First-principles data

With AMSET without the carriers' screening of phonons (r2SCAN's bands fitted to HSE06's, with spin-orbit coupling), we obtain for SrZnPF (P4/nmm) a share of polar phonons in the pure crystal's scattering of holes at 600 K of 96 %, a ratio of the best axis's peak power factor with holes at 600 K by AMSET to the worst axis's at that doping of 633.7, a peak power factor with holes at 600 K by AMSET along the best axis of 25.6 μW/(cm K²), a conductivity with 10¹⁹ holes per cm³ at 600 K by AMSET of 13 S/cm and a mobility with 10¹⁹ holes per cm³ at 600 K by AMSET of 8 cm²/(V s).
With AMSET without the carriers' screening of phonons (r2SCAN's bands fitted to HSE06's, with spin-orbit coupling), we obtain for BaPo (Fm-3m) a share of polar phonons in the pure crystal's scattering of holes at 600 K of 98 %, a ratio of the best axis's peak power factor with holes at 600 K by AMSET to the worst axis's at that doping of 1.0, a peak power factor with holes at 600 K by AMSET along the best axis of 4.9 μW/(cm K²), a conductivity with 10¹⁹ holes per cm³ at 600 K by AMSET of 23 S/cm and a mobility with 10¹⁹ holes per cm³ at 600 K by AMSET of 15 cm²/(V s).
Calculations on Ag2 Al1 B1 S4 (No. 82) with AMSET without the carriers' screening of phonons (r2SCAN's bands fitted to HSE06's, with spin-orbit coupling) yield a share of polar phonons in the pure crystal's scattering of holes at 600 K of 89 %, a ratio of the best axis's peak power factor with holes at 600 K by AMSET to the worst axis's at that doping of 5.5, a peak power factor with holes at 600 K by AMSET along the best axis of 14.4 μW/(cm K²), a conductivity with 10¹⁹ holes per cm³ at 600 K by AMSET of 7 S/cm and a mobility with 10¹⁹ holes per cm³ at 600 K by AMSET of 4 cm²/(V s).
With AMSET without the carriers' screening of phonons (r2SCAN's bands fitted to HSE06's, with spin-orbit coupling), we obtain for Bi1 S3 Sc1 (No. 161) a share of polar phonons in the pure crystal's scattering of holes at 600 K of 98 %, a ratio of the best axis's peak power factor with holes at 600 K by AMSET to the worst axis's at that doping of 1.8, a peak power factor with holes at 600 K by AMSET along the best axis of 9.8 μW/(cm K²), a conductivity with 10¹⁹ holes per cm³ at 600 K by AMSET of 8 S/cm and a mobility with 10¹⁹ holes per cm³ at 600 K by AMSET of 5 cm²/(V s).